First-principles data

| compound | symmetry | system | theory | remark | result |
|---|---|---|---|---|---|
| Fe2LiBr8 | P-1 | - | r2SCAN+U+rVV10 shifted to the HSE06 gap | - | refractive index extrapolated to infinite wavelength 2.20; high-frequency dielectric constant 4.88; refractive index n (λ = 589 nm) 2.14; zero-frequency electronic birefringence Δn(0) 0.487; 589 nm birefringence 0.528; energy at which direct absorption first reaches 1 per micrometre 1.36 eV |
| junction between Al0.25Ga0.75Sb and InP0.6875Sb0.3125, pseudomorphic on GaSb(001) | - | - | HSE06 + spin-orbit coupling | - | conduction band offset E_c(second layer) − E_c(first layer) -0.645 eV; calculated E_g(second layer) 0.573 eV |
| Sr2IrInC | P4/mmm | - | r²SCAN | - | size of the Ir NMR quadrupolar coupling C_Q 1534 MHz; maximum iridium nuclear quadrupole resonance (NQR) frequency 767 MHz |
| VCa6N5 | P6_3/mcm | - | r2SCAN shifted to the HSE06 gap | - | α at 589 nm (direct transitions only) 20 per μm |
| Pt3Pd3Rh | R-3 | - | r²SCAN | - | V_zz at the Pt nucleus -1.72 ×10²¹ V/m²; Pt-site field-gradient asymmetry parameter 0.31 |
| Ba5Ge2Sb | I4/mcm | - | HSE06 | - | calculated electronic band gap 0.22 eV |
| amorphous Ni69Nb24W7 | - | - | r²SCAN | a learned potential made the glass; the density missed its lab check | Young's modulus E 130.682 GPa; mean coordination by solid-angle shells 12.110; mean bond length by solid-angle shells 2.609 Å |
| Ir2SrSiAs | I4mm | - | r²SCAN | - | size of the Ir NMR quadrupolar coupling C_Q 117 MHz; maximum iridium nuclear quadrupole resonance (NQR) frequency 58.7 MHz |
| Nb2Ba5O10 | Cmc2_1 | electron transport | r2SCAN + spin-orbit coupling | - | 300 K Seebeck coefficient when doped to 1e+18 carriers per cubic centimeter -516 μV K⁻¹; 300 K Seebeck coefficient when doped to 1e+19 carriers per cubic centimeter -320 μV K⁻¹; 300 K Seebeck coefficient when doped to 1e+20 carriers per cubic centimeter -146 μV K⁻¹; 300 K Seebeck coefficient when doped to 1e+21 carriers per cubic centimeter -47 μV K⁻¹ |
| AuVNb2N | P4/mmm | 197Au Mössbauer effect | r²SCAN | - | gold quadrupole splitting Δ -0.96 mm/s; V_zz at the Au nucleus -9.05 ×10²¹ V/m²; Au-site field-gradient asymmetry parameter 0.00 |
| Sc6Fe2Bi | Immm | - | r2SCAN + spin-orbit coupling | - | MAE per unit volume 0.025 MJ/m³; MAE 0.015 meV per magnetic atom |
| HgCd4Te5 | R3m | - | HSE06 + spin-orbit coupling | - | undoped c-axis Seebeck coefficient at 600 K -575 μV K⁻¹; undoped c-axis Seebeck coefficient at 900 K -370 μV K⁻¹ |
| Pd2RhFe3 | Cmmm | - | r²SCAN | - | C66 38.1 GPa |
| IrNbGe | Pnma | - | r²SCAN | - | size of the Ir NMR quadrupolar coupling C_Q 50.6 MHz; maximum iridium nuclear quadrupole resonance (NQR) frequency 27.1 MHz |
| IrLa4Te2Se | P2/m | - | r2SCAN+rVV10 | - | V_zz at the Ir nucleus -43.9 ×10²¹ V/m²; Ir-site field-gradient asymmetry parameter 0.21; size of the Ir NMR quadrupolar coupling C_Q 866 MHz; maximum iridium nuclear quadrupole resonance (NQR) frequency 436 MHz |
| Fe4Pd5Pt2 | C2/m | - | r²SCAN | - | V_zz at the Pt nucleus -4.51 ×10²¹ V/m²; Pt-site field-gradient asymmetry parameter 0.19 |